DFT results

We ran DFT (PBEsol) on N at the Σ3 (111)[1-10] symmetric tilt grain boundary in bcc W (one solute atom per 0.70 nm²) (remark: only its sign in r2SCAN was checked against measurements) and found that its Δ(2γ_int) per solute atom in the Rice-Wang model, solute in the as-cleaved position (negative = embrittling) is 0.30 eV.

When Mn at the coincidence interface of Rh(111) with Ta-terminated WC-type TaN(0001) (one solute atom per 1.00 nm², matched at 16:13 surface cells, rotated by 13.9°, TaN strained by 1.5% and 1.5%) is calculated with RPBE (remark: the same calculation in r2SCAN missed its lab check; an idealized interface, with no sites tried inside the TaN; the conductor would break within itself first), the solute-induced change in the work of separation per solute atom in the Rice-Wang model, solute on the TaN side after fracture (negative = embrittling) is 0.69 eV.

We ran RPBE on interstitial fluorine at the Σ = 5 (310)[001] symmetrical tilt grain boundary in fluorite-type NiSi2 (one solute atom per 0.92 nm²) (remark: not checked against measurements; the fracture surfaces are metastable; the cut leaves faces that lie above the crystal's plain ones) and found that its Δ(2γ_int) per solute atom in the Rice-Wang model, solute in the as-cleaved position (negative = embrittling) is -0.90 eV.

We ran DFT (r2SCAN) on O segregated at the Σ3 (112)[1-10] symmetric tilt grain boundary in fcc Cu (one solute atom per 0.63 nm²) (remark: only its sign was checked against measurements) and found that its Rice-Wang change in work of separation per solute atom, solute at its most stable site on either fracture surface (negative if embrittling) is -1.27 eV and its solute-induced change in work of separation, with the solute at its most stable site on either fracture surface is -0.32 J m⁻².

We ran DFT (r2SCAN) on Ti at the bcc Mo Σ11 (113)[1-10] symmetric tilt boundary (one solute atom per 0.99 nm²) (remark: only its sign was checked against measurements) and found that its Rice-Wang change in work of separation per solute atom, solute at its most stable site on either fracture surface (negative if embrittling) is 0.24 eV and its solute-induced change in work of separation, with the solute at its most stable site on either fracture surface is 0.04 J m⁻².

When hcp Ru Σ7 (0001) twist grain boundary containing N (one solute atom per 1.33 nm²) is calculated with DFT (r2SCAN) (remark: only its sign was checked against measurements), the Rice-Wang change in work of separation per solute atom, solute at its most stable site on either fracture surface (negative if embrittling) is -1.59 eV and the solute-induced change in work of separation, with the solute at its most stable site on either fracture surface is -0.19 J m⁻².

We ran RPBE on Ta at the Ru(0001)/TiN(111) coincidence interface with Ti-terminated TiN (one solute atom per 1.01 nm², matched at 16:13 surface cells, rotated by 13.9°, TiN strained by 0.3% and 0.3%) (remark: the same calculation in r2SCAN missed its lab check; an idealized interface, with no sites tried inside the TiN; the conductor would break within itself first) and found that its Δ(2γ_int) per solute atom in the Rice-Wang model, solute on the Ru fracture surface (negative = embrittling) is -0.31 eV.

We ran RPBE on Ge segregant at the N-terminated Cu(111)/TiN(111) coincidence interface (one solute atom per 0.66 nm², matched at 4:3 surface cells, rotated by 30°, TiN strained by -2.4% and -2.4%) (remark: the same calculation in r2SCAN missed its lab check; an idealized interface, with no sites tried inside the TiN) and found that its solute-induced change in the work of separation per solute atom in the Rice-Wang model, solute on the TiN side after fracture (negative = embrittling) is -1.39 eV.

When W at the coincidence interface of Ru(0001) with Al-terminated α-Al2O3(0001) (one solute atom per 0.76 nm², matched at 3:1 surface cells, rotated by 30°, Al2O3 strained by -1.6% and -1.6%) is calculated with DFT (PBEsol) (remark: the same calculation in r2SCAN missed its lab check; an idealized interface, with no sites tried inside the Al2O3; the cell's two interfaces act on each other across the thin layer), the Δ(2γ_int) per solute atom in the Rice-Wang model, solute on the Ru fracture surface (negative = embrittling) is 0.04 eV.

We ran RPBE on interstitial N at the coincidence interface of Al3Sc(111) with N-terminated TiN(111) (one solute atom per 0.87 nm², matched at 1:4 surface cells, rotated by 0°, TiN strained by -3.4% and -3.4%) (remark: the same calculation in r2SCAN missed its lab check; an idealized interface, with no sites tried inside the TiN; the conductor would break within itself first) and found that its solute-induced change in the work of separation per solute atom in the Rice-Wang model, solute on the TiN side after fracture (negative = embrittling) is 0.31 eV.

When NiAl(110)/WC-type TaN(0001) CSL heterointerface (Ta-terminated TaN) with interstitial H (one solute atom per 1.51 nm², matched at 13:20 surface cells, rotated by 16.1°, TaN strained by 1.5% and -0.6%) is calculated with RPBE (remark: the same calculation in r2SCAN missed its lab check; an idealized interface, with no sites tried inside the TaN; the conductor would break within itself first), the solute-induced change in the work of separation per solute atom in the Rice-Wang model, solute on the TaN side after fracture (negative = embrittling) is -1.23 eV.

When interstitial N at the coincidence interface of tetragonal MoSi2(110) with N-terminated wurtzite AlN(000-1) (one solute atom per 0.71 nm², matched at 4:9 surface cells, rotated by 0.1°, AlN strained by -2.8% and -3.1%) is calculated with DFT (PBEsol) (remark: the same calculation in r2SCAN missed its lab check; an idealized interface, with no sites tried inside the AlN; the conductor would break within itself first; the fracture surfaces are metastable), the solute-induced change in the work of separation per solute atom in the Rice-Wang model, solute on the MoSi2 side after fracture (negative = embrittling) is 0.07 eV.

We ran DFT (r2SCAN) on Si→Ir substitution (Si in place of Ir) at the Σ3 (111)[1-10] symmetric tilt GB in CsCl-structure IrAl (one solute atom per 0.62 nm²) (remark: not checked against measurements; the fracture surfaces are metastable) and found that its Rice-Wang change in work of separation per solute atom, solute at its most stable site on either fracture surface (negative if embrittling) is -2.06 eV, its solute-induced change in work of separation, with the solute at its most stable site on either fracture surface is -0.53 J m⁻² and its fracture-surface segregation energy, lowest over the sites of both surfaces, relative to substitutional solute in bulk IrAl (negative = attractive) is -4.51 eV.

We ran DFT (r2SCAN) on Mg substituting for Ru at the Σ3 (112)[1-10] symmetric tilt grain boundary in CsCl-type RuAl (one solute atom per 0.87 nm²) (remark: not checked against measurements; the host has moments that may be an artifact) and found that its Rice-Wang change in work of separation per solute atom, solute at its most stable site on either fracture surface (negative if embrittling) is -1.87 eV, its solute-induced change in work of separation, with the solute at its most stable site on either fracture surface is -0.34 J m⁻² and its fracture-surface segregation energy, lowest over the sites of both surfaces, relative to substitutional solute in bulk RuAl (negative = attractive) is -2.29 eV.

When S at the coincidence interface of Rh(111) with N-terminated wurtzite AlN(000-1) (one solute atom per 0.75 nm², matched at 4:3 surface cells, rotated by 30°, AlN strained by -0.1% and -0.1%) is calculated with DFT (r2SCAN) (remark: this method missed its lab check; an idealized interface, with no sites tried inside the AlN), the Δ(2γ_int) per solute atom in the Rice-Wang model, solute on the Rh fracture surface (negative = embrittling) is -1.75 eV and the Δ(2γ_int), solute on the Rh fracture surface is -0.37 J m⁻².

When interstitial H at the coincidence interface of tetragonal MoSi2(110) with Ru(0001) (one solute atom per 1.24 nm², matched at 7:19 surface cells, rotated by 4.2°, Ru strained by 1.6% and 1.3%) is calculated with RPBE (remark: the same calculation in r2SCAN missed its lab check; an idealized interface, with no sites tried inside the Ru; the conductor would break within itself first), the solute-induced change in the work of separation per solute atom in the Rice-Wang model, solute on the MoSi2 side after fracture (negative = embrittling) is -0.53 eV.

We ran DFT (PBEsol) on O segregant at the coincidence interface between Rh(111) and β-Si3N4(0001) (one solute atom per 1.56 nm², matched at 25:3 surface cells, rotated by 30°, Si3N4 strained by 2% and 2%) (remark: the same calculation in r2SCAN missed its lab check; an idealized interface, with no sites tried inside the Si3N4) and found that its Δ(2γ_int) per solute atom in the Rice-Wang model, solute on the Rh fracture surface (negative = embrittling) is -1.02 eV.

When the P_Ni substitutional defect at the (011) twin boundary in MnP-type NiSi (one solute atom per 0.66 nm²) is calculated with RPBE (remark: not checked against measurements), the Rice-Wang change in work of separation per solute atom, solute at its most stable site on either fracture surface (negative if embrittling) is -1.65 eV.

When hydrogen at the coincidence-lattice interface between Ru(0001) and the Ta-terminated (0001) face of WC-type TaN (one solute atom per 1.01 nm², matched at 16:13 surface cells, rotated by 13.9°, TaN strained by 2.2% and 2.2%) is calculated with RPBE (remark: the same calculation in r2SCAN missed its lab check; an idealized interface, with no sites tried inside the TaN; the conductor would break within itself first), the Δ(2γ_int) per solute atom in the Rice-Wang model, solute on the Ru fracture surface (negative = embrittling) is -0.42 eV.

We ran DFT (r2SCAN) on chlorine substituted for aluminum at the coincidence interface of Al3Sc(111) and oxygen-terminated alpha-quartz SiO2(0001) (one solute atom per 0.87 nm², matched at 3:4 surface cells, rotated by 30°, SiO2 strained by 1.7% and 1.7%) (remark: this method missed its lab check; an idealized interface, with no sites tried inside the SiO2; the partner has distorted; a lower structure may exist; a lower, rearranged form isn't counted; the conductor would break within itself first; the fracture surfaces are metastable; the bare oxygen-rich face may have a lower form) and found that its solute-induced change in the work of separation per solute atom in the Rice-Wang model, solute on the Al3Sc side after fracture (negative = embrittling) is -0.27 eV and its change in interfacial work of separation ΔW_sep per area, solute on the Al3Sc side after fracture is -0.05 J m⁻².

We ran DFT (r2SCAN) on N at the coincidence interface of Ir(111) with TiN(001) (one solute atom per 1.02 nm², matched at 16:11 surface cells, rotated by 4.3°, TiN strained by 3.6% and 0.3%) (remark: this method missed its lab check; an idealized interface, with no sites tried inside the TiN) and found that its Δ(2γ_int) per solute atom in the Rice-Wang model, solute on the Ir fracture surface (negative = embrittling) is -1.12 eV and its Δ(2γ_int), solute on the Ir fracture surface is -0.18 J m⁻².

When C at the coincidence-site interface formed by Mo(110) and wurtzite-type AlN(000-1) with N termination (one solute atom per 0.84 nm², matched at 6:5 surface cells, rotated by 19.5°, AlN strained by 1.4% and -0.6%) is calculated with DFT (PBEsol) (remark: the same calculation in r2SCAN missed its lab check; an idealized interface, with no sites tried inside the AlN), the Δ(2γ_int) per solute atom in the Rice-Wang model, solute on the Mo fracture surface (negative = embrittling) is -0.39 eV.

We ran DFT (PBEsol) on the Mo(110)/BCC Ta(110) coincidence interface doped with B (one solute atom per 0.63 nm², matched at 9:8 surface cells, rotated by 19.5°, Ta strained by 1.1% and 1.1%) (remark: the same calculation in r2SCAN missed its lab check; an idealized interface, with no sites tried inside the Ta; an atom of the conductor has entered the other material) and found that its Δ(2γ_int) per solute atom in the Rice-Wang model, solute on the Mo fracture surface (negative = embrittling) is -0.75 eV.

We ran DFT (PBEsol) on CoSi2 (fluorite, C1), Σ11 (113)[1-10] symmetric tilt GB, Al on Si site (one solute atom per 0.94 nm²) (remark: not checked against measurements; the fracture surfaces are metastable) and found that its Δ(2γ_int) per solute atom in the Rice-Wang model, solute in the as-cleaved position (negative = embrittling) is 0.35 eV.